DD-PBE0 on r²SCAN geometries run on interstitial Ni in low-density vitreous SiO2, charge -1, Fermi level at mid-gap, mean over cells' lowest sites (remark: not checked against measurements; the glass is a bond-switching model) finished: solution energy (against a free Ni atom) = 2.93 eV